Calculated properties

* low-density a-InGaZnO₄ model with ρ = 4.75 g·cm⁻³, In atom (bonded to 5 O at 2.10 to 2.18 Å), defect-free, melt-quenched sample 6: r2SCAN with semicore states (remark: such values missed their lab check, which had only other elements; a learned potential made the glass) ¹¹⁵In quadrupolar coupling constant C_Q 271 MHz